Task: estimate the r2SCAN meta-GGA result for the 36 In atoms in amorphous 3:2:1 indium-gallium-zinc oxide (defect-free, melt-quenched sample 6) (remark: such values missed their lab check, which had only other elements; a learned potential made the glass).
Answer: avg. ¹¹⁵In QCC magnitude (C_Q, all sites) 188 MHz, mean absolute ¹¹⁵In quadrupolar coupling constant C_Q over the 19 sites coordinated by 5 O atoms 183 MHz and mean absolute ¹¹⁵In quadrupolar coupling constant C_Q over the 16 sites coordinated by 6 O atoms 194 MHz

Task: estimate the HSE06 on r2SCAN geometries result for the 36 In atoms in amorphous In-Ga oxide (In:Ga = 1:1) (defect-free, quenched sample 6) (remark: such values missed their lab check, which had only other elements; a learned potential made the glass).
Answer: avg. ¹¹⁵In QCC magnitude (C_Q, all sites) 229 MHz, mean absolute ¹¹⁵In quadrupolar coupling constant C_Q over the 19 sites coordinated by 5 O atoms 237 MHz and mean absolute ¹¹⁵In quadrupolar coupling constant C_Q over the 15 sites coordinated by 6 O atoms 212 MHz

Task: estimate the r2SCAN meta-GGA result for the 7 In atoms in amorphous 1:3:6 indium-gallium-zinc oxide (defect-free, melt-quenched sample 7) (remark: such values missed their lab check, which had only other elements; a learned potential made the glass).
Answer: avg. ¹¹⁵In QCC magnitude (C_Q, all sites) 181 MHz and mean absolute ¹¹⁵In quadrupolar coupling constant C_Q over the 4 sites coordinated by 5 O atoms 156 MHz

Q: What does r2SCAN meta-GGA give for the 54 In atoms in non-crystalline In-Ga oxide of metal composition In:Ga = 3:1 (defect-free, melt-quenched sample 5) (remark: such values missed their lab check, which had only other elements; a learned potential made the glass)?
A: The avg. ¹¹⁵In QCC magnitude (C_Q, all sites) is 194 MHz, the mean absolute ¹¹⁵In quadrupolar coupling constant C_Q over the 16 sites coordinated by 5 O atoms is 213 MHz, the mean absolute ¹¹⁵In quadrupolar coupling constant C_Q over the 34 sites coordinated by 6 O atoms is 186 MHz and the mean absolute ¹¹⁵In quadrupolar coupling constant C_Q over the 3 sites coordinated by 7 O atoms is 148 MHz.